DFT results

compound	space group	theory	compression modulus [GPa]
trigonal Ti3CN2	P-3m1, no. 164	SevenNet-0 (machine-learned potential)	293
rhombohedral ordered La2Hf0.5Zr1.5O7	R-3m, no. 166	DFT-r2SCAN	171
CuAgBr2	P-4m2	GFN1-xTB (tight binding)	44
tetragonal K4Na2MnCl8	I4/mmm, no. 139	DFT-PBEsol	19
cubic ordered Mg2Si0.75Ge0.25	Pm-3m, no. 221	PET-MAD-S 1.6 (machine-learned potential)	60
monoclinic ordered In0.25Ga0.25Al0.5Sb0.5As0.5	Pm, no. 6	DFT-PBEsol	57
monoclinic ScInAlBP4	Cm, no. 8	PET-OMat-S (machine-learned potential)	70
monoclinic ordered Ga0.75Al0.25As0.5P0.25Sb0.25	Pm, no. 6	GFN1-xTB (tight binding)	61
monoclinic TaNb2W3C5	Cm, no. 8	PET-OMAD-S (machine-learned potential)	309
monoclinic La2ScInO6	P21/c, no. 14	MACE-MPA-0+D3(BJ) (machine-learned potential)	157
monoclinic Hf3SnZr4S16	C2/m, no. 12	PET-MAD-S 1.6+D3(BJ) (machine-learned potential)	37
monoclinic Sc3In2GaN6	C2/m, no. 12	DFT-PBEsol	201
rhombohedral RuCuAl4	R-3m, no. 166	PET-OMat-S (machine-learned potential)	105
BaAlBTiO6	R3	DFT-PBE	89
Ba2ZrTiO6	Fm-3m	DFT-PBEsol	169
Sc3In2N5	Immm	PET-MAD-S 1.6 (machine-learned potential)	191
Al2Ga2Sb3Bi	Pmm2	DFT-PBEsol	49
monoclinic Sc4InB2N7	Cm, no. 8	PET-OMAD-S (machine-learned potential)	134
monoclinic ordered K2NaAlAs0.5P1.5	Cm, no. 8	DFT-PBE	24
B5P3As2	Imm2	DFT-PBEsol	158
LaYO2I2	Imma	MACE-MPA-0+D3(BJ) (machine-learned potential)	32
cubic ordered Zn0.75Cd0.25O	Pm-3m, no. 221	DFT-PBE	152
trigonal Cd2HgS2Te	P3m1, no. 156	Stillinger-Weber (force field)	53
L12 Pd3Au	-	SevenNet-l3i5 (machine-learned potential)	157